First-principles data

## amorphous gallium-zinc oxide (2:1 Ga:Zn), O atom (neighbours Ga at 1.91 Å (which has 4 O), Zn at 1.96 Å (4 O), Zn at 1.99 Å (4 O), Ga at 2.06 Å (4 O); 2.86 Å from the defect) at interstitial H (charge -1; as H on metal; nearest metals Ga at 1.6 Å, Zn at 2.1 Å, Ga at 2.3 Å, Ga at 2.9 Å and Ga at 3.1 Å)
HSE06 on r²SCAN geometries results
remark: such values missed their lab check; a learned potential made the glass; usually not the lowest form at this charge; includes a lasting rearrangement of the glass
¹⁷O quadrupole coupling C_Q (eQV_zz/h): 2.79 MHz
asymmetry η_Q of the quadrupole coupling tensor: 0.34

## amorphous indium-gallium oxide (1:2 In:Ga), O atom (bonded to 3 Ga; 2.69 Å from the defect) at an O vacancy (charge +2; the missing O was bonded to 2 In and 1 Ga; nearest metals In at 2.1 Å, Ga at 2.2 Å, In at 2.5 Å, In at 2.9 Å and In at 3.1 Å)
r2SCAN results
remark: not checked against measurements; a learned potential made the glass; includes a lasting rearrangement of the glass; without the cell's charged background, about 0.2 eV higher per unit of positive charge; with the core hole its sign may differ
initial-state O 1s binding energy relative to the average for oxygen in the defect-free film: 0.51 eV
initial-state O 1s core-level shift (CLS) from the same atom's binding energy in the pristine structure: 0.32 eV